First-principles data

| formula | system | functional | remark | result |
|---|---|---|---|---|
| oxygen vacancy with incorporated nitrogen near the interface between amorphous SiO₂ and the amorphous InGaZnO₄ beneath it | 0.8 Å into the amorphous InGaZnO4 from interface 1 | TASK | one site in one model; includes a wider rearrangement of the stack; an unsure charge correction; the same calculation in HSE06 missed its lab check | E_t − E_v (+5/0), a-InGaZnO₄ 1.26 eV; E_t − E_v (+5/-1), a-InGaZnO₄ 1.27 eV |
| carbon on the oxygen site with added hydrogen near the interface of a-HfO₂ on a-InGaZnO₄ | 3.1 Å into the amorphous InGaZnO4 from interface 1 | DFT-r2SCAN | one site in one model; one charge is only metastable; the glass itself may hold the carrier; the passivant doesn't stay bonded at the defect; includes a wider rearrangement of the stack; an unsure charge correction; its depth differs with its charge; the same calculation in HSE06 missed its lab check | E_t − E_v (+7/+3), a-InGaZnO₄ 2.24 eV; E_t − E_v (+5/+4), a-InGaZnO₄ 2.41 eV |
| an O vacancy with added N near the interface of amorphous Al2O3 on amorphous InGaZnO4 | 1.6 Å into the amorphous InGaZnO4 from interface 2 | DFT-r2SCAN | one site in one model; the glass itself may hold the carrier; includes a wider rearrangement of the stack; an unsure charge correction; the same calculation in HSE06 missed its lab check | E_t − E_v (+5/+4), a-InGaZnO₄ 1.10 eV; E_t − E_v (+4/-1), a-InGaZnO₄ 1.19 eV |